First-principles data

Within transition-state theory on r2SCAN-D4//PBE0-D3(BJ) with Lindemann falloff, the gas-phase reaction Ta(CH3)3Cl2 → Ta(CH2)(CH3)Cl2 + CH4 (remark: the same calculation in ωB97M-V missed its lab check on main-group rates) is found to have a lg(k/s⁻¹) at 300 °C in 100 Pa of N$_{2}$ of -0.5. Within CCSD(T)//ωB97X-D3(BJ), the unimolecular decomposition of CF$_{3}$CF$_{2}$CH$_{3}$(g) to CH$_{3}$CF$_{2}$CF$_{2}$(g) and F(g) (parent molecule: 1,1,1,2,2-pentafluoropropane) (remark: not checked against measurements) is found to have a BDE at 0 K of 5.41 eV. Within r2SCAN+rVV10, Me2O adsorbed on bare Cu(111) (coverage 1.14 × 10¹⁴ cm⁻², molecular state) is found to have a surface deformation energy of 0.04 eV, an adsorbate distortion energy of 0.02 eV, an interaction energy of the strained adsorbate and surface in the distortion/interaction analysis of -0.67 eV and a nonlocal correlation contribution to the adsorption energy (dispersion) of -0.29 eV. Within DFT-PBEsol, Ta_4 on bare Si(100)-p(2×2) featuring buckled surface dimers, no passivation (lowest-energy isomer identified, without surface reaction) (remark: the same calculation in r2SCAN+rVV10 missed its lab check; an atom lies within the surface; the flat form isn't level) is found to have an energy per atom relative to the bulk metal of 1.01 eV and a cluster binding energy per atom with respect to atoms in vacuum (> 0 if bound) of 7.92 eV. Within DFT-r2SCAN, Zr at the Al position (ZrAl) in wurtzite AlN (net spin moment: 0 μB for charge +1, 1 μB for charge 0) is found to have a ΔQ (+1/0) of 1.75 amu^½ Å and a largest shift in atomic position between the relaxed +1 and 0 charge states of 0.16 Å. Within r2SCAN+rVV10, the reaction P=O + NH3 → P(NH2)-OH of one molecule with one P=O bond in phosphosilicate glass (PSG) with P:Si = 1:8 (Si$_{32}$P$_{4}$O$_{74}$ model) (at one 1.45 Å bond picked for a low transition state and for a low product, with the attacked P bonded to 4 O, and the double bond's O to 1 P, in the product) (remark: the glass is a bond-switching model) is found to have a distance from the attacked P to the double bond's O of 1.67 Å, a P–N distance (attacked atom to the molecule's N) of 1.61 Å, a distance between the N of the molecule and the transferred H of 2.88 Å and a distance from the double bond's O to the transferred H of 0.98 Å. Within ωB97M-V/C-PCM//B3LYP-D4, F⁻-induced Ge-Ge bond breaking in GeH(GeH$_{3}$)F-GeH$_{3}$ (a germanium cluster model) in water (3 additional explicit water molecules, 1 M etchant, associative mechanism) (remark: this method missed its lab check; ωB97M-V's barriers for Ge and SiGe are far above those from measured etch rates) is found to have a free energy of activation ΔG$_{act}$ (25 °C, max. rise from reactants or any prior minimum) of 110.4 kJ mol⁻¹ and a log₁₀(k$_{TST}$/s⁻¹) per bond (25 °C, [etchant] = 1 M) of -6.6. Ir at the Ga position (IrGa) in hexagonal GaN (net spin moment: 0 μB for charge +2, 1 μB for charge +1) was studied in DFT-r2SCAN (remark: such energies were too low in their lab check), where its vertical transition energy for radiative electron capture, initial charge state +2 equals 0.85 eV, its vertical photoionization energy for electron emission from charge state +1 equals 1.97 eV, its vertical PL energy, valence band hole captured by the defect at q = +1 equals 0.39 eV and its vertical valence-band-to-defect transition energy, initial charge +2 equals 1.52 eV. the gas-phase dissociation CuCl(NCMe)⁺ → Cu(NCMe) + Cl⁺ (NCMe: acetonitrile) was studied in ωB97M-V//ωB97X-D3(BJ) (remark: not checked against measurements; unsure, as CCSD(T) disagrees; the double hybrid and the other functionals disagree), where its 0 K dissociation energy equals 9.39 eV. Within ωB97M-V/SMD//B3LYP-D4 with no outer waters, the aqueous conversion of [Co(SO4)(H2O)5]⁺ (octahedral, singlet, ligand bound by 1 sulfuryl O) to [Co(SO4)(H2O)4]⁺ (octahedral, singlet, ligand bound by 2 sulfuryl O) (balanced by liquid water; ligand, in any protonation state: sulfate) (remark: not checked against measurements) is found to have a standard Gibbs energy difference (products − reactants) at 25 °C of -1.4 kJ mol⁻¹. Within PBEsol + transition-state theory with r2SCAN vibrations, ZrSi$_{2}$ (zirconium silicide) (Cmcm) (off-stoichiometric, +0.2 at.% Si) (remark: the same calculation in r2SCAN missed its lab check on diffusion in compounds; a lower path may exist) is found to have a diffusion activation energy Q of Zr in the c direction at 300 °C (net atomic transport, not tracer) of 4.30 eV, a log10 of the mass-transport (non-tracer) diffusion coefficient of Zr along the c axis in cm²/s at 100 °C of -58.9, a log10 of the mass-transport (non-tracer) diffusion coefficient of Zr along the c axis in cm²/s at 300 °C of -38.6 and a log10 of the mass-transport (non-tracer) diffusion coefficient of Zr along the c axis in cm²/s at 400 °C of -33.0. AsH$_{3}$ adsorbed on the clean NiAl(110) surface (coverage 1.08 × 10¹⁴ cm⁻², molecular state) was studied in r2SCAN+rVV10 (remark: this method missed its lab check; at best metastable, as a reacted form is lower in r2SCAN+rVV10), where its adsorption energy E$_{ads}$ (negative = exothermic) equals -0.75 eV.